InP(110) surface without adsorbates, reaction TiCl4 → TiCl3* + Cl* (dissociative adsorption), in-plane supercell area 1.47 nm² | r2SCAN+rVV10 (remark: this method missed its lab check on barriers) | ΔE‡ (from the adsorbed state) 0.19 eV | transition-state energy relative to the separated reactants -1.05 eV | activation energy of the reverse reaction 0.24 eV | energetic span of the reaction path (largest rise from any state to a later one) 0.19 eV
slab of Si(110) whose top-layer atoms are each capped with one H, etch step (*Si)(*SiH)2SiH + H2O(g) + NH3(g) → (*Si)(*SiH)2Si(OH) + H2(g) + NH3(g) (H2O replacing H, with NH3 as the proton's relay), A_cell = 1.25 nm² | HSE06-D3(BJ)//r2SCAN+rVV10 (remark: r2SCAN+rVV10 missed its lab check on barriers) | barrier height ΔE‡ above the adsorbed pre-reaction complex 1.04 eV | transition-state energy relative to the separated reactants 0.47 eV | reverse barrier from an intermediate 1.22 eV
H-terminated Ge(111), reaction GaCl3(g) + H* → GaCl2* + HCl(g) (exchange with a surface group; the two bonds swap partners) at a surface Ge atom, in-plane supercell area 1.25 nm² | HSE06-D3(BJ)//r2SCAN+rVV10 (remark: not checked against measurements) | ΔE‡ (from the adsorbed state) 1.20 eV | transition-state energy relative to the separated reactants 0.36 eV | reverse activation barrier measured from the adsorbed final state 0.91 eV
α-cristobalite SiO₂(101) with a single-silanol surface concentration of 4.9 × 10¹⁴ cm⁻², reaction In-O-H* + SiCl4 → In-O-SiCl3* + HCl (next cycle's ligand exchange; following O-H* + InMe3 → O-InMe2* + CH4 and then O-InMe2* + H2O → O-InMe(OH)* + CH4 and then O-InMe(OH)* + H2O → O-In(OH)2* + CH4; the grafted In is bonded to one O and one OH of the surface), A_cell = 1.63 nm² | HSE06-D3(BJ)//r2SCAN+rVV10 with a ωB97M-V cluster correction (remark: r2SCAN+rVV10 missed its lab check on barriers; a lower path may exist; other bonds change too; the starting surface has a lower form) | reaction barrier measured from an intermediate 1.39 eV | transition-state energy relative to the separated reactants -0.17 eV | reverse barrier from an intermediate 1.36 eV
bare cubic TaN(100), distorted, reaction BH3 → BH2* + H* (dissociative adsorption), 1.54 nm² cell | r2SCAN+rVV10 (remark: this method missed its lab check on barriers; its electronic state is in doubt; the ideal slab's distortion is peculiar to this cell) | ΔE‡ (from the adsorbed state) 0.80 eV | transition-state energy relative to the separated reactants -2.06 eV
Si₀.₅Ge₀.₅(100) p(2×2), clean, with buckled (asymmetric) dimers, etch step PF3(g) → F (on 1 Si) + PF2 (on 1 Ge) (PF3 breaking its P-F bond), A_cell = 1.22 nm² | HSE06-D3(BJ)//r2SCAN+rVV10 (remark: not checked against measurements; a higher saddle may lie on the way; one random arrangement of the alloy) | barrier height ΔE‡ above the adsorbed pre-reaction complex 0.73 eV | transition-state energy relative to the separated reactants -0.24 eV | reverse barrier height 1.21 eV
amorphous Ta2O5 with 4.7 OH per nm², reaction O-Ta(NMe2)4* + H2O → O-Ta(NMe2)3(OH)* + HNMe2 (co-reactant's ligand exchange; following O-H* + Ta(NMe2)5 → O-Ta(NMe2)4* + HNMe2; the grafted Ta is bonded to one O and one OH of the surface), 1.27 nm² cell | rev-vdW-DF2//r2SCAN+rVV10 (remark: r2SCAN+rVV10 missed its lab check on barriers; a barrierless path may exist; one patch of a glass that a learned potential made) | ΔE‡ (from the adsorbed state) 0.00 eV | transition-state energy relative to the separated reactants -0.06 eV | reverse activation barrier measured from the adsorbed final state 0.69 eV
clean (110) surface of In₀.₅Ga₀.₅As, reaction AsH3(g) → AsH2* + H* (dissociative adsorption; AsH2 goes to the Ga atom and H to the As atom) at two bonded surface atoms (bare Ga and bare As), in-plane supercell area 1.46 nm² | r2SCAN+rVV10 (remark: this method missed its lab check on barriers; one random arrangement of the alloy) | ΔE‡ (from the adsorbed state) 1.14 eV | transition-state energy relative to the separated reactants 0.53 eV | activation energy of the reverse reaction 0.76 eV